| Compound | Symmetry | Case | Theory | Remark | Result |
|---|---|---|---|---|---|
| single Ta atom on free-standing monolayer 1H-MoSe₂ with one Se of the top layer substituted by O | - | - | HSE06+rVV10 on r2SCAN+rVV10 geometries | the same calculation in r2SCAN+rVV10 missed its lab check; the atom pulls one of the sheet's from its place; a lower state that displaces an atom of the sheet isn't counted | maximum binding energy over all sites, relative to the free atom (positive = bound) 5.17 eV; lowest-energy-site energy with respect to an adatom on the pristine monolayer -2.78 eV |
| copper (Cu) | Fm3̄m | substitutional-interstitial Ta-B pair (Ta on the Cu site), 108-site supercell, 4.14 Å apart, sharing 1 host neighbour, B beside 6 Cu | RPBE on rescaled r2SCAN geometries | not checked against measurements; the lone B has another site of nearly the same energy | binding energy Eb (positive values indicate an attractive interaction) 0.008 eV |
| one Zr atom on unsupported monolayer 1H-MoS₂ with a 21.8° tilt boundary of pentagon-heptagon pairs, S-S bonded | - | - | r2SCAN+rVV10 | this method missed its lab check | maximum binding energy over all sites, relative to the free atom (positive = bound) 7.99 eV; penetration transition-state energy vs. free atom -6.26 eV; lowest-energy-site energy with respect to bulk zirconium -2.03 eV; energy of the penetration transition state referenced to bulk Zr -0.30 eV; lowest-energy-site energy with respect to an adatom on the pristine monolayer -5.03 eV; energy at the top of the pass-through path measured from the adatom state on the pristine monolayer -3.30 eV |
| isolated Zn adatom on free-standing graphene containing a Stone-Wales defect | - | - | RPBE on r2SCAN+rVV10 geometries | the same calculation in r2SCAN+rVV10 missed its lab check | maximum binding energy over all sites, relative to the free atom (positive = bound) -0.11 eV; penetration transition-state energy vs. free atom 6.37 eV; lowest-energy-site energy with respect to an adatom on the pristine monolayer 0.01 eV; energy at the top of the pass-through path measured from the adatom state on the pristine monolayer 6.27 eV |